{"formula": "amorphous InGaZnO4 quenched at 3 K/ps", "case": "O atom (neighbours Ga at 1.85 Å (which has 4 O), Ga at 2.04 Å (5 O), Ga at 2.19 Å (5 O), In at 2.19 Å (7 O)), no defects, quench #7, broadening = 1 eV, energy calibrated to expt. ZnO peak", "xc": "r2SCAN with half a core hole", "remark": "not checked against measurements; a learned potential made the glass", "absolute height of the 1st of 3 peaks in the oxygen K-edge absorption spectrum [Mb]": 1.00, "peak absorption cross section at the oxygen K edge (2nd peak out of 3) [Mb]": 1.11, "σ_abs at the 3rd of 3 O K-edge peaks [Mb]": 0.45}
{"formula": "amorphous In-Ga-Zn oxide (In:Ga:Zn = 2:1:1)", "case": "O atom (neighbours In at 2.10 Å (which has 6 O), In at 2.15 Å (5 O), In at 2.19 Å (4 O), In at 2.25 Å (5 O)), defect-free, quenched sample 7, 1 eV broadening, energy scale calibrated to ZnO's measured peak", "xc": "LAK with a full core hole on r2SCAN geometries", "remark": "not checked against measurements; a learned potential made the glass", "absolute height of the 1st of 5 peaks in the oxygen K-edge absorption spectrum [Mb]": 0.97, "peak absorption cross section at the oxygen K edge (2nd peak out of 5) [Mb]": 0.77, "σ_abs at the 3rd of 5 O K-edge peaks [Mb]": 0.64, "cross section at the 4th of 5 maxima in the O K-edge XANES [Mb]": 0.37, "cross section at the 5th of 5 maxima in the O K-edge XANES [Mb]": 0.39}
{"formula": "a-InGaZnO (In:Ga:Zn = 1:3:2)", "case": "O atom (neighbours Ga at 1.92 Å (which has 4 O), Ga at 2.02 Å (4 O), Zn at 2.04 Å (4 O), Zn at 2.14 Å (4 O)), no defects, quench #8, broadening = 1 eV, energy calibrated to expt. ZnO peak", "xc": "r2SCAN with a full core hole", "remark": "not checked against measurements; a learned potential made the glass", "absolute height of the 1st of 2 peaks in the oxygen K-edge absorption spectrum [Mb]": 1.73, "peak absorption cross section at the oxygen K edge (2nd peak out of 2) [Mb]": 0.41}
{"formula": "amorphous In-Ga-Zn oxide (In:Ga:Zn = 2:3:1)", "case": "O atom (neighbours Ga at 1.91 Å (which has 4 O), In at 2.14 Å (5 O), In at 2.38 Å (6 O), In at 2.39 Å (6 O)), defect-free, quenched sample 5, 1 eV broadening, energy scale calibrated to ZnO's measured peak", "xc": "r2SCAN with a full core hole", "remark": "not checked against measurements; a learned potential made the glass", "absolute height of the 1st of 3 peaks in the oxygen K-edge absorption spectrum [Mb]": 1.39, "peak absorption cross section at the oxygen K edge (2nd peak out of 3) [Mb]": 0.67, "σ_abs at the 3rd of 3 O K-edge peaks [Mb]": 0.55}
{"formula": "a-InGaZnO (In:Ga:Zn = 3:1:2)", "case": "O atom (neighbours Zn at 2.02 Å (which has 4 O), Zn at 2.02 Å (4 O), In at 2.08 Å (5 O), In at 2.10 Å (5 O); 2.67 Å from the defect) at an O vacancy (charge +2; the missing O was bonded to 4 In; nearest metals In at 2.0 Å, In at 2.3 Å, In at 2.4 Å, In at 2.4 Å and Ga at 3.3 Å), broadening width 1 eV, energies corrected to reproduce the experimental peak in ZnO", "xc": "LAK with a full core hole on r2SCAN geometries", "remark": "not checked against measurements; a learned potential made the glass; includes a lasting rearrangement of the glass", "absolute height of the 1st of 5 peaks in the oxygen K-edge absorption spectrum [Mb]": 0.31, "peak absorption cross section at the oxygen K edge (2nd peak out of 5) [Mb]": 0.81, "σ_abs at the 3rd of 5 O K-edge peaks [Mb]": 0.83, "cross section at the 4th of 5 maxima in the O K-edge XANES [Mb]": 0.83, "cross section at the 5th of 5 maxima in the O K-edge XANES [Mb]": 0.51}
{"formula": "amorphous Ga-Zn oxide (Ga:Zn = 1:5)", "case": "O atom (neighbours Zn at 1.89 Å (which has 4 O), Zn at 1.91 Å (4 O), Zn at 1.92 Å (4 O)), defect-free, quenched sample 6, 1 eV broadening, energy scale calibrated to ZnO's measured peak", "xc": "r2SCAN with half a core hole", "remark": "not checked against measurements; a learned potential made the glass", "absolute height of the 1st of 3 peaks in the oxygen K-edge absorption spectrum [Mb]": 1.13, "peak absorption cross section at the oxygen K edge (2nd peak out of 3) [Mb]": 1.10, "σ_abs at the 3rd of 3 O K-edge peaks [Mb]": 0.62}
{"formula": "a-InGaZnO (In:Ga:Zn = 1:3:6)", "case": "O atom (neighbours Zn at 1.92 Å (which has 4 O), Zn at 1.99 Å (4 O), Zn at 2.07 Å (5 O), In at 2.14 Å (5 O)), no defects, quench #7, broadening = 1 eV, energy calibrated to expt. ZnO peak", "xc": "LAK with a full core hole on r2SCAN geometries", "remark": "not checked against measurements; a learned potential made the glass", "absolute height of the 1st of 3 peaks in the oxygen K-edge absorption spectrum [Mb]": 0.93, "peak absorption cross section at the oxygen K edge (2nd peak out of 3) [Mb]": 0.87, "σ_abs at the 3rd of 3 O K-edge peaks [Mb]": 0.53}
{"formula": "In-Ga-O in the amorphous phase (In:Ga at. ratio 1:5)", "case": "O atom (neighbours Ga at 1.83 Å (which has 4 O), Ga at 1.92 Å (5 O), Ga at 2.05 Å (5 O)), no defects, quench #1, broadening = 1 eV, energy calibrated to expt. ZnO peak", "xc": "r2SCAN with a full core hole", "remark": "not checked against measurements; a learned potential made the glass", "absolute height of the 1st of 2 peaks in the oxygen K-edge absorption spectrum [Mb]": 1.25, "peak absorption cross section at the oxygen K edge (2nd peak out of 2) [Mb]": 0.63}
{"formula": "In-Zn-O in the amorphous phase (In:Zn at. ratio 1:1)", "case": "O atom (neighbours In at 2.08 Å (which has 6 O), In at 2.11 Å (6 O), In at 2.16 Å (5 O)), no defects, quench #7, broadening = 1 eV, energy calibrated to expt. ZnO peak", "xc": "LAK with a full core hole on r2SCAN geometries", "remark": "not checked against measurements; a learned potential made the glass", "absolute height of the 1st of 5 peaks in the oxygen K-edge absorption spectrum [Mb]": 0.93, "peak absorption cross section at the oxygen K edge (2nd peak out of 5) [Mb]": 0.70, "σ_abs at the 3rd of 5 O K-edge peaks [Mb]": 0.60, "cross section at the 4th of 5 maxima in the O K-edge XANES [Mb]": 0.68, "cross section at the 5th of 5 maxima in the O K-edge XANES [Mb]": 0.33}
{"formula": "a-InGaZnO (In:Ga:Zn = 2:1:3)", "case": "O atom (neighbours Zn at 1.97 Å (which has 4 O), In at 2.10 Å (5 O), In at 2.13 Å (6 O), Zn at 2.19 Å (5 O)), no defects, quench #6, broadening = 1 eV, energy calibrated to expt. ZnO peak", "xc": "r2SCAN with half a core hole", "remark": "not checked against measurements; a learned potential made the glass", "absolute height of the 1st of 3 peaks in the oxygen K-edge absorption spectrum [Mb]": 1.28, "peak absorption cross section at the oxygen K edge (2nd peak out of 3) [Mb]": 0.99, "σ_abs at the 3rd of 3 O K-edge peaks [Mb]": 0.45}
{"formula": "Ga-Zn-O in the amorphous phase (Ga:Zn at. ratio 1:2)", "case": "O atom (neighbours Zn at 1.86 Å (which has 4 O), Zn at 1.88 Å (4 O), Zn at 1.91 Å (4 O)), no defects, quench #5, broadening = 1 eV, energy calibrated to expt. ZnO peak", "xc": "LAK with a full core hole on r2SCAN geometries", "remark": "not checked against measurements; a learned potential made the glass", "absolute height of the 1st of 5 peaks in the oxygen K-edge absorption spectrum [Mb]": 0.94, "peak absorption cross section at the oxygen K edge (2nd peak out of 5) [Mb]": 0.91, "σ_abs at the 3rd of 5 O K-edge peaks [Mb]": 0.56, "cross section at the 4th of 5 maxima in the O K-edge XANES [Mb]": 0.42, "cross section at the 5th of 5 maxima in the O K-edge XANES [Mb]": 0.45}
{"formula": "Ga-Zn-O in the amorphous phase (Ga:Zn at. ratio 1:1)", "case": "O atom (neighbours Ga at 1.81 Å (which has 4 O), Zn at 1.87 Å (4 O), Zn at 2.07 Å (5 O); 2.63 Å from the defect) at an O vacancy (charge +2; the missing O was bonded to 2 Ga and 2 Zn; nearest metals Ga at 2.2 Å, Zn at 2.4 Å, Zn at 2.5 Å, Ga at 2.6 Å and Ga at 3.2 Å), broadening width 1 eV, energies corrected to reproduce the experimental peak in ZnO", "xc": "r2SCAN with half a core hole", "remark": "not checked against measurements; a learned potential made the glass", "absolute height of the 1st of 3 peaks in the oxygen K-edge absorption spectrum [Mb]": 1.12, "peak absorption cross section at the oxygen K edge (2nd peak out of 3) [Mb]": 0.61, "σ_abs at the 3rd of 3 O K-edge peaks [Mb]": 0.49}
{"formula": "In-Zn-O in the amorphous phase (In:Zn at. ratio 1:5)", "case": "O atom (neighbours Zn at 1.93 Å (which has 4 O), Zn at 2.00 Å (4 O), In at 2.10 Å (5 O), Zn at 2.16 Å (5 O); 2.53 Å from the defect) at an O vacancy (charge +2; the missing O was bonded to 3 In and 2 Zn; nearest metals In at 2.5 Å, In at 2.5 Å, Zn at 2.5 Å, In at 2.6 Å and Zn at 2.7 Å), broadening width 1 eV, energies corrected to reproduce the experimental peak in ZnO", "xc": "r2SCAN with half a core hole", "remark": "not checked against measurements; a learned potential made the glass", "absolute height of the 1st of 2 peaks in the oxygen K-edge absorption spectrum [Mb]": 1.20, "peak absorption cross section at the oxygen K edge (2nd peak out of 2) [Mb]": 0.40}
{"formula": "amorphous In-Ga-Zn oxide (In:Ga:Zn = 3:1:1)", "case": "O atom (of a hydroxyl; neighbours In at 2.10 Å (which has 6 O), In at 2.11 Å (5 O), In at 2.25 Å (6 O); H at 0.991 Å; 0.99 Å from the defect) at interstitial H (charge +1; as a hydroxyl; nearest metals In at 2.3 Å, In at 2.6 Å, In at 2.7 Å, In at 2.9 Å and In at 3.3 Å), 1 eV broadening, energy scale calibrated to ZnO's measured peak", "xc": "r2SCAN with a full core hole", "remark": "not checked against measurements; a learned potential made the glass; includes a lasting rearrangement of the glass", "absolute height of the 1st of 4 peaks in the oxygen K-edge absorption spectrum [Mb]": 1.05, "peak absorption cross section at the oxygen K edge (2nd peak out of 4) [Mb]": 0.91, "σ_abs at the 3rd of 4 O K-edge peaks [Mb]": 0.95, "cross section at the 4th of 4 maxima in the O K-edge XANES [Mb]": 0.64}
{"formula": "In-Ga-O in the amorphous phase (In:Ga at. ratio 3:1)", "case": "O atom (neighbours Ga at 1.83 Å (which has 5 O), Ga at 1.99 Å (6 O), In at 2.14 Å (5 O), In at 2.36 Å (5 O); 2.85 Å from the defect) at an O vacancy (charge 0; the missing O was bonded to 4 In; nearest metals In at 1.7 Å, In at 2.3 Å, In at 2.6 Å, In at 2.7 Å and Ga at 2.9 Å), broadening width 1 eV, energies corrected to reproduce the experimental peak in ZnO", "xc": "r2SCAN with half a core hole", "remark": "not checked against measurements; a learned potential made the glass; it may ionize in a larger cell", "absolute height of the 1st of 3 peaks in the oxygen K-edge absorption spectrum [Mb]": 1.00, "peak absorption cross section at the oxygen K edge (2nd peak out of 3) [Mb]": 1.03, "σ_abs at the 3rd of 3 O K-edge peaks [Mb]": 0.79}
{"formula": "In-Ga-O in the amorphous phase (In:Ga at. ratio 1:2)", "case": "O atom (neighbours Ga at 1.86 Å (which has 4 O), Ga at 1.91 Å (4 O), In at 2.16 Å (5 O)), no defects, quench #1, broadening = 1 eV, energy calibrated to expt. ZnO peak", "xc": "r2SCAN with half a core hole", "remark": "not checked against measurements; a learned potential made the glass", "absolute height of the 1st of 3 peaks in the oxygen K-edge absorption spectrum [Mb]": 1.19, "peak absorption cross section at the oxygen K edge (2nd peak out of 3) [Mb]": 1.04, "σ_abs at the 3rd of 3 O K-edge peaks [Mb]": 1.02}